Computed values

When an In atom (with a share of the trapped electrons; neighbours O at 2.08, 2.16, 2.38 and 2.40 Å; nearest metal Ga at 2.76 Å; 1.81 Å from the defect) at an O vacancy (charge 0; the missing O was bonded to 2 In and 2 Ga; nearest metals Ga at 1.7 Å, In at 1.8 Å, In at 2.4 Å, Ga at 2.5 Å and In at 3.3 Å) in InGaZnO4 in a low-density amorphous state at 5.53 g/cm³ is calculated with r2SCAN ΔSCF (remark: not checked against measurements; a learned potential made the glass), the XPS chemical shift ΔEb of the In 3d level relative to its mean in the defect-free film is -0.33 eV.